Calculated properties

C13H18ClNO2S (P-1) was studied in r2SCAN+rVV10, where its VB1–VB2 splitting equals 0.02 eV.

Within r2SCAN+rVV10, Cl6CsIn2Np (R3) is found to have an E_hull of 101 meV/atom, a crystal binding energy relative to isolated atoms of 3.70 eV/atom, a crystal density of 4.00 g cm⁻³ and a formation energy with SOC of -1.792 eV/atom.

Ta4TiW5 (P4/mmm) was studied in r2SCAN, where its Ti 3d orbital occupancy per atom equals 2.9, its DOS-weighted average of E − EF over occupied Ti 3d states equals -1.32 eV, its Ta 5d orbital occupancy per atom equals 4.0, its DOS-weighted average of E − EF over occupied Ta 5d states equals -2.15 eV, its W 5d orbital occupancy per atom equals 5.0 and its DOS-weighted average of E − EF over occupied W 5d states equals -1.96 eV.

Within r2SCAN, Ti2Zn5Al (Pbam) is found to have an interband ε2 averaged over 800–2500 nm of 26.

Within r2SCAN+rVV10, AuBa4Te3 (Pmmm) is found to have a calculated bandgap energy of 0.00 eV.

GaPt4Sb3Sr2 (P-4m2) was studied in r2SCAN, where its unscreened plasma frequency equals 4.58 eV, its RMS Fermi velocity equals 5.98 ×10⁵ m/s, its bulk resistivity × electron mean free path equals 15.2 ×10⁻¹⁶ Ω m², its ωp,min equals 3.62 eV, its maximum plasma frequency equals 4.99 eV and its figure of merit ρλ along the optimal transport axis equals 12.5 ×10⁻¹⁶ Ω m².

Within r2SCAN+rVV10, BiLa3Ru (P63/mmc) is found to have an unscreened plasma frequency of 2.99 eV, an RMS Fermi velocity of 3.49 ×10⁵ m/s, a bulk resistivity × electron mean free path of 21.2 ×10⁻¹⁶ Ω m², an ωp,min of 2.64 eV, a maximum plasma frequency of 3.58 eV and a figure of merit ρλ along the optimal transport axis of 15.7 ×10⁻¹⁶ Ω m².

Within r2SCAN+rVV10 shifted to the HSE06 gap, C12H7BrCl2O3S (P-1) is found to have a refractive index n (λ → ∞) of 1.81, an optical dielectric constant of 3.28, a n(589 nm) of 1.86, a long-wavelength birefringence of 0.270, a Δn at 589 nm of 0.302 and an Abbe number of 23.

Ag2MgPd5 (I4/mmm) was studied in r2SCAN, where its g(EF) equals 0.71 per eV per atom.

Within r2SCAN, EuF6GaLi (P-31c) is found to have a magnetisation μ0M of 0.68 T.

FeNi3Pt2 (Fmmm) was studied in r2SCAN, where its avg. Bader vol. (Fe) equals 9.8 Å³, its avg. Bader vol. (Ni) equals 10.5 Å³ and its avg. Bader vol. (Pt) equals 17.1 Å³.

Cs2HfPu2Se6 (C2/m) was studied in r2SCAN+rVV10, where its site-resolved magnetic moment (Pu) equals 4.81 μB.